First-principles data

crystal; symmetry; case; method; remark; result
Pd5Ni; P-62m; -; HSEsol; -; largest spin moment on one atom 1.261 μB
wurtzite-derived Mg2PN3; -; +2.4% (100) biaxial strain; HSE06; -; electron effective mass 0.38 m_e
Ta3MnO8; Cm; same cell size and shape as V3MnO8; HSE06; -; magnetic moment 0.3 μB/atom
CsNa2TaSe3O; Cm; at 3 gigapascals; PBEsol; -; electron effective mass 1.49 m_e
Cs2PbF2Br2Cl2; Fmmm; -; PET-MAD-S 1.6 (machine-learned potential); -; formation energy -1.9 eV/atom
LaCrO4; C2/c; -; MACE-MPA-0 (machine-learned potential); -; "shear modulus (Hill average) 39.54 GPa; Young's modulus (Hill average) 106.8 GPa; Poisson's ratio (Hill average) 0.350; longitudinal speed of sound in a polycrystal 5.795 km/s; transverse speed of sound in a polycrystal 2.780 km/s; elastic Debye temperature 388.1 K"
GeAl2S4; C2/m; -; r2SCAN; -; formation energy -0.9 eV/atom
Ta5Mn4Ni; P4/mmm; +1% (001) biaxial strain; PBEsol; -; calculated band gap 0.0 eV
Ti3VC2P2; P-6m2; P-6m2 configuration, 20% heteroatomic pairs; TM; doubtful: it includes the strain energy of another functional's geometry; energy relative to the P3m1 order -0.577 meV/atom
Au2CdGeS4; Amm2; -; BEEF-vdW; -; formation energy -0.1 eV/atom
MgBeMn4Se6; P3m1; -; HSE06; -; calculated band gap 1.9 eV
Cd5ZnS2Te4; Cm; +1.5% (001) biaxial strain; HSE06; -; "longest distance from Zn to its first shell of neighbours 2.374 Å; strain normal to the (001) plane -1.141 %"
CsTaBr6; R-3; -; PET-MAD-S 1.6 (machine-learned potential); -; lowest optical phonon at the zone centre (negative if imaginary) 20.47 cm⁻¹
C2Cl4N3P; Cmcm; +1% biaxial strain in the (001) plane, other dimensions held; rVV10; -; "hole mass (harmonic mean over directions) 1.818 m_e; energy relative to the unstrained cell 0.475 meV/atom; mean in-plane stress, positive in tension 0.390 GPa"
Nb2C; Pnma; -; r2SCAN; -; density of states within about 0.4 eV of the Fermi level 0.365 states/eV per atom
Ru2SiGe; P2_1; -; PET-OMat-S (machine-learned potential); -; volume 14 Å³/atom
Ti3Cu4SiGe; P-62m; -; r2SCAN; -; volume 14 Å³/atom
Ta4MoSi3; Cmmm; at 2 GPa; PBEsol; -; density of states within about 0.2 eV of the Fermi level 0.593 states/eV per atom
tetragonal bilayer Ruddlesden–Popper La3Ni2O7; -; -; PBEsol; -; calculated band gap 0.0 eV
Fe9Co2Pt; P4/mmm; -; HSE06; -; magnetic moment 2.5 μB/atom
ZrSnPtSe3Te3; Cm; +2.4% biaxial strain in the (100) plane; optB88-vdW; -; density of states within about 0.4 eV of the Fermi level 0.255 states/eV per atom
Ti2NbSiGe5; C2; -; HSE03; -; calculated band gap 0.0 eV
In3Ga3PSb5; Pmm2; -; PBEsol; -; density of states within about 0.4 eV of the Fermi level 0.402 states/eV per atom
La2Ir4GaSi3; P-4m2; -; PBEsol; -; lowest optical phonon at the zone centre (negative if imaginary) 68.26 cm⁻¹